Computed values

SnCeO4 (No. 123) (superlattice, 1/1 stacking) was studied in r2SCAN (remark: doubtful), where its hole eff. mass (directional harmonic avg.) equals 1.395 m0. Within optB86b-vdW, Rh2Nb (No. 227) is found to have a DOS within ~0.2 eV of E_F of 1.469 states/eV per atom.